compound  space group  method  result
tetragonal FeMnSr<sub>3</sub>O<sub>7</sub>  I4mm  r2SCAN+U  ratio of bulk modulus to shear modulus 1.64; compressional wave velocity 6.92 km s⁻¹; sound velocity v<sub>T</sub> (shear mode) 4.02 km s⁻¹; average acoustic velocity 4.46 km s⁻¹; θ<sub>D</sub> 575 K; κ<sub>min</sub> 1.6 W m-1 K-1
monoclinic Rb<sub>2</sub>C<sub>6</sub>O<sub>4</sub>Br<sub>2</sub>·2H<sub>2</sub>O  P2<sub>1</sub>/c  r2SCAN+rVV10  C44 12.8 GPa; C55 10.4 GPa; C66 12.7 GPa; C15 -3.9 GPa; C25 -3.1 GPa; C35 -8.2 GPa
orthorhombic AlMgBa<sub>2</sub>Si<sub>2</sub>  Ibam  DFT-r2SCAN  cell volume per atom 27.1 Å³ per atom
cubic Rh<sub>3</sub>Pu  Pm-3m  DFT-r2SCAN  small-sphere absorption in water over the 400–700 nm range 14 μm²/μm³; small-sphere absorption in water over the 700–1350 nm range 4.0 μm²/μm³
tetragonal Pd<sub>6</sub>MnZr  P4/mmm  DFT-r2SCAN  volume scaling exponent of the magnetic moment 0.16; K 169 GPa
cubic Mn<sub>13</sub>Tb<sub>10</sub>C<sub>18</sub>  I-43m  DFT-r2SCAN  first-neighbor distance r(C–C) 1.39 Å; first-neighbor distance r(Mn–C) 1.86 Å; first-neighbor distance r(Mn–Mn) 2.25 Å; first-neighbor distance r(Tb–C) 2.51 Å
monoclinic LiCoSO<sub>5</sub>H  P2<sub>1</sub>/c  r2SCAN+U  C11 76.8 GPa; C12 35.5 GPa; C13 42.2 GPa; C22 123 GPa; C23 54.4 GPa; C33 113 GPa
monoclinic Fe<sub>3</sub>CaF<sub>9</sub>  P2<sub>1</sub>/m  r2SCAN+U  band gap pressure coefficient -8.4 meV/GPa; theoretical volume deformation potential of the band gap a<sub>V</sub> 0.59 eV; theoretical volume deformation potential of the minimum direct band gap 0.54 eV; volume scaling exponent of the magnetic moment 0.02; K 70.1 GPa